DFT results

Formula & System & Theory & Remark & Result \\
\hline
(101)-oriented alpha-cristobalite SiO$_2$ with 4.9 Q3 Si-OH surface sites per nm² & band of the O-H stretch of hydrogen-bonded OH bonded to Si (mixed with the O-H stretch of weakly hydrogen-bonded OH bonded to Hf and Si; one mode per cell) at the reacting site after the step O-HfCl3* + Me2NNH2 → O-HfCl2(NHNMe2)* + HCl (earlier: HfCl4 binds at O-H and loses Cl as HCl), lateral cell size 1.6 nm² & DFT (PBEsol) & not checked against measurements; the product may have lower forms & infrared intensity (per cell, field normal to the surface) 240 km/mol \\
m-hafnium dioxide & F–S complex (F$_{O}$–S$_{O}$), lowest-energy configuration for each charge state & hybrid DFT (HSE06) & the pair may not be bound; not checked against measurements & transition level above valence band (+3/+1) 1.84 eV; pressure coefficient of the transition level's height above the valence band (+3/+1) -15 meV/GPa; pressure coefficient of the transition level's depth below the conduction band (+3/+1) 15 meV/GPa \\